DFT results

1. orthorhombic BaAu2SnS4 (C2221), In substituting for Sn, 1 in 4: r2SCAN meta-GGA lattice parameter a 6.753 Å, lattice constant b 11.07 Å, c-axis lattice parameter 11.01 Å, average of the 4 shortest interatomic distances from the doping site 2.491 Å, atomic volume change ΔΩ/Ω_0 -1.527 %
2. trigonal Sn4Ge11Si (P3m1), neutral Ge vacancy (site 1 of 11), 48-atom cell, from the pure elements: HSE06 hybrid DFT (remark: doubtful: it includes the strain energy of another functional's geometry) ΔE_f 3.0 eV
3. trigonal Sn3Br2I4 (P-3m1), Se substituting for Br, 12.5% Se: BEEF-vdW (remark: doubtful) net spin magnetization integrated over the cell 0.908 μ_B
4. SnGe4Te5 (Cm), (010) surface, 8.4 Å film: rev-vdW-DF2 VBM depth below vacuum 4.6 eV
5. Ni6SnTeSe (I4mm), (100) surface, 7.4 Å film: HSE06 hybrid DFT DOS within ~0.2 eV of E_F 0.442 states/eV per atom
6. orthorhombic InGaNSb (Pmn21): r2SCAN meta-GGA ΔE_f 0.0 eV atom⁻¹
7. Ag2Al (P21/m), (010) surface, 6.0 Å film: DFT (PBEsol) work function Φ 4.2 eV
8. Bi2O3 (Pbcn), (010) surface, 5.2 Å film: r2SCAN+D4 electron affinity 1.8 eV